r2SCAN+rVV10 run on α-cristobalite SiO₂(101) surface with 2.4 trimethylsiloxy and 2.4 OH groups per nm², band of the antisymmetric Si-O stretch of O bonded to two Si (one mode per cell) at the reacting site after the step O-H* + SiMe3(NMe2) → O-SiMe3* + HNMe2, 1.6 nm² cell (remark: one of several forms of this termination; the product may have lower forms) finished: mean length of the stretching bonds = 1.624 Å, Cartesian force constant between the bond's two atoms (along the bond) = 26.0 eV/Å²